Simulation summary

We ran SevenNet-l3i5 (machine-learned potential) on CdZnSeTe (P3m1) (remark: without LO-TO splitting) and found that its highest phonon wavenumber at q = 0 (without LO–TO splitting) is 175 cm-1.
When Br8PTa (P2/m) is calculated with PBE+D3(BJ) (remark: without LO-TO splitting), the highest phonon wavenumber at q = 0 (without LO–TO splitting) is 257 cm-1.
When BaCeF2O2 (R3m) (+1% (10-10) biaxial strain) is calculated with GGA-PBE, the c lattice constant is 21.07 Å, the crystal density is 5.635 g cm⁻³, the average nearest-neighbour interatomic distance is 2.350 Å, the minimum first-shell coordination distance d_min of O is 2.064 Å, the longest O–X distance (X = first-shell neighbor) is 2.925 Å and the perpendicular strain ε⊥ along the (10-10) normal is -1.180 %.
We ran LDA on AgLaO2 (R-3m) (ε_[0001] = -1%, uniaxial) and found that its average volume per atom is 19 Å³ per atom.